Compound	Symmetry	Method	Tc obtained by solving the anisotropic Eliashberg equations [K]	measured
D019 Cd3Mg	-	anisotropic Eliashberg theory in PBEsol	0.0	superconducting temperature = 0.185 K (DO_19)
V2Nb4Si5	Ibam, No. 72	anisotropic Eliashberg theory in PBEsol	3.5	-